Within r²SCAN, NaAuO (space group Pnma) (at 8 GPa) is found to have a density of states within about 0.4 eV of the Fermi energy of 0.142 states/eV per atom.

Ti8CN3 (space group C222) was studied in r2SCAN+rVV10, where its density of states within about 0.4 eV of the Fermi energy equals 0.455 states/eV per atom.

Within GGA-PBEsol, HfNbO4 (space group P21/m) is found to have a density of states within about 0.4 eV of the Fermi energy of 0.351 states/eV per atom.

W3VS7Se (space group P3m1) was studied in PBE+D3(BJ), where its density of states within about 0.4 eV of the Fermi energy equals 0.160 states/eV per atom, its spin polarization near the Fermi level equals -22.57 % and its largest local magnetic moment (spin contribution) equals 0.706 μB.

Within WC, Au8In3Bi (space group P-6m2) (remark: doubtful) is found to have a density of states within about 0.4 eV of the Fermi energy of 0.346 states/eV per atom.

Pb2SnHgTe4 (space group Imm2) was studied in GGA-PBEsol (remark: doubtful), where its density of states within about 0.4 eV of the Fermi energy equals 0.256 states/eV per atom.

Within RPBE, Re3MoO12 (space group P4/mmm) (fixed W3MoO12 cell) (remark: doubtful) is found to have a density of states within about 0.4 eV of the Fermi energy of 0.212 states/eV per atom.

Within PW91, TiNiSi4 (space group P2/c) is found to have a density of states within about 0.4 eV of the Fermi energy of 0.347 states/eV per atom.

Al2InGa3N3As3 (space group P31m) was studied in LDA, where its density of states within about 0.4 eV of the Fermi energy equals 0.186 states/eV per atom.

Within GGA-PBEsol, NbMoN2 (space group P-3m1) (P-3m1 configuration, 25% heteroatomic pairs) is found to have a density of states within about 0.4 eV of the Fermi energy of 0.404 states/eV per atom.

VCuI2F (space group P2/m) (fixed VCuBr2F cell) was studied in GGA-PBEsol (remark: doubtful), where its density of states within about 0.4 eV of the Fermi energy equals 0.445 states/eV per atom.

cubic PdSe2 ((110) biaxial strain, ε = +0.75%) was studied in optB86b-vdW, where its density of states within about 0.4 eV of the Fermi energy equals 0.584 states/eV per atom.

Within AM05, WGeSi (space group Amm2) (-1% uniaxial strain along [010]) (remark: doubtful) is found to have a density of states within about 0.4 eV of the Fermi energy of 0.182 states/eV per atom.

Within GGA-PBE, LiTiWO5 (space group Amm2) (-1.5% uniaxial strain along [001]) (remark: doubtful) is found to have a density of states within about 0.4 eV of the Fermi energy of 0.302 states/eV per atom.

Within optB88-vdW, CdO (space group Fm-3m) (remark: doubtful) is found to have a density of states within about 0.4 eV of the Fermi energy of 0.042 states/eV per atom.

Within GGA-PBE, Cr2SO9 (space group Cmmm) is found to have a density of states within about 0.4 eV of the Fermi energy of 0.478 states/eV per atom, a spin polarization near the Fermi level of -25.38 % and a largest local magnetic moment (spin contribution) of 0.318 μB.